Calculated properties

non-crystalline Si–B–Zr–O (19.5 at.% Si, 12.8 at.% B, 3.2 at.% Zr and 64.5 at.% O) by r²SCAN+rVV10 (remark: a learned potential made the glass; this method failed its lab check; its conductivities tend to be low) => Allen-Feldman thermal conductivity at 600 K 0.819 W/(m·K)
non-crystalline SiC<sub>0.127</sub>N<sub>0.139</sub> (ρ = 2.364 g/cm³) by r²SCAN+rVV10 (remark: a learned potential made the glass; this method failed its lab check; its conductivities tend to be low) => Allen-Feldman thermal conductivity at 100 K 0.407 W/(m·K), Allen-Feldman thermal conductivity at 150 K 0.558 W/(m·K), Allen-Feldman thermal conductivity at 200 K 0.647 W/(m·K), Allen-Feldman thermal conductivity at 250 K 0.700 W/(m·K), Allen-Feldman thermal conductivity at 400 K 0.771 W/(m·K), Allen-Feldman thermal conductivity at 500 K 0.791 W/(m·K)